Calculated properties

Calculations on Ca2MgPd13Si2 in P4/mmm, no. 123 (species: O2) with r2SCAN yield an energy given off on taking up O2 of 8.63 eV per molecule and a mass that the first step takes up as O2 of 0.9 %.
Calculations on Y3NiPd in R3, no. 146 (species: O2) with r2SCAN yield an energy given off on taking up O2 of 12.85 eV per molecule and a mass that the first step takes up as O2 of 5.6 %.
Calculations on Ti3VIr2O in Fd-3m (species: O2) with r2SCAN yield an energy given off on taking up O2 of 9.97 eV per molecule and a mass that the first step takes up as O2 of 0.9 %.
With r2SCAN, we obtain for Ti5Ta3Al2B8C2 in P63/mmc, no. 194 (species: O2) an energy given off on taking up O2 of 10.64 eV per molecule and a mass that the first step takes up as O2 of 2.5 %.
Calculations on Ti3W10C13 in R-3m (species: O2) with r2SCAN yield an energy given off on taking up O2 of 7.89 eV per molecule and a mass that the first step takes up as O2 of 4.5 %.
With r2SCAN, we obtain for TiW3C4 in R3m, no. 160 (species: O2) an energy given off on taking up O2 of 7.89 eV per molecule and a mass that the first step takes up as O2 of 4.9 %.
With r2SCAN, we obtain for ordered Hf0.5Zr0.5C in R-3m, no. 166 (species: O2) an energy given off on taking up O2 of 9.23 eV per molecule and a mass that the first step takes up as O2 of 10.9 %.
With r2SCAN, we obtain for LaRuSi2 in Cmcm, no. 63 (species: O2) an energy given off on taking up O2 of 9.98 eV per molecule and a mass that the first step takes up as O2 of 6.8 %.
With r2SCAN, we obtain for Ta3Au4 in I4/mmm (species: O2) an energy given off on taking up O2 of 8.43 eV per molecule and a mass that the first step takes up as O2 of 6.0 %.
Calculations on RbWO3 in Pm-3m, no. 221 (species: O2) with r2SCAN+rVV10 yield an energy given off on taking up O2 of 6.67 eV per molecule and a mass that the first step takes up as O2 of 2.5 %.
With r2SCAN, we obtain for TbNiP in P63/mmc (species: O2) an energy given off on taking up O2 of 9.93 eV per molecule and a mass that the first step takes up as O2 of 2.1 %.
With r2SCAN, we obtain for Y4Rh3Pt9 in Pm-3m, no. 221 (species: O2) an energy given off on taking up O2 of 9.53 eV per molecule and a mass that the first step takes up as O2 of 1.0 %.